First-principles data

* otherwise Cl-covered Si(001)-2×1, reaction F* + H* → HF(g) (recombinative desorption) at the two atoms of one dimer (Si-F and Si-H), 2.36 nm² cell: r²SCAN+rVV10 (remark: the saddle may be that of another motion) TS bond length of the new F-H bond 0.94 Å, saddle-point distance R(Si···H) of the bond broken in the reaction 3.28 Å, saddle-point distance R(Si···F) of the bond broken in the reaction 2.22 Å, lower bound on the imaginary frequency of the transition state 212 cm⁻¹